Computed values

Compound & Symmetry & Case & Theory & Remark & Result \\
\hline
Co1 Zn3 & I4/mmm & - & DFT (r2SCAN) & - & B0 131 GPa \\
Ge1 Hf2 O8 Zr1 & I-42m & - & hybrid DFT (HSE06) & - & calculated energy band gap 6.04 eV \\
As1 Nd1 O1 Zn1 & P4/nmm & - & r2SCAN+rVV10 & 4f moments left out & magnetic moment per atom 0.00 μB per atom \\
Fe3C-type Pd3Si & - & temperature: 300 & a constant relaxation time in r2SCAN with spin-orbit coupling & - & thermopower of the undoped material at 300 K -7 uV/K \\
Ge1 S1 Se1 & I212121 & - & hybrid DFT (HSE06) & - & calculated Eg^dir 3.00 eV \\
ScGeSe3 & Cmc21 & - & hybrid DFT (HSE06) & - & calculated energy band gap 0.00 eV \\
chalcopyrite ZnSiAs2 & I-42d & - & a photovoltaic cell's simulation (drift-diffusion, with HSE06's gap and AMSET on r2SCAN's bands) & - & power conversion efficiency under lamp illumination 9.7 %; J–V curve fill factor under lamp irradiation 75 %; short-circuit photocurrent normalised to incident optical power from the lamp 188 mA/W; open-circuit voltage under lamp illumination 0.69 V \\
CaTi2O4-type Fe3O4 & - & u: 5.2, double counting: following, bands: pbesol, kelvin: 600 & PBEsol+DMFT at 600 K with U = 5.2 eV, paramagnetic & probably too wide & energy gap from paramagnetic DMFT 2.56 eV \\